Computed values

Within HSE06 on r2SCAN+rVV10 geometries, HfO2 with the monoclinic P21/c crystal structure (clamped to the polar phase's (011) plane at 0% biaxial strain, in its own lowest orientation) (remark: not checked against measurements) is found to have a theoretical band gap of 6.01 eV. anatase TiO2 with 4 Hf for Ti in 8 formula units (one quasi-random cell, stress-free, space group P21, the ideal anatase cell's axes a ≤ b) was studied in PBEsol on r2SCAN+rVV10 geometries (remark: this method missed its lab check), where its optical permittivity along a equals 5.38, its optical permittivity along b equals 5.38 and its optical permittivity along c equals 4.97.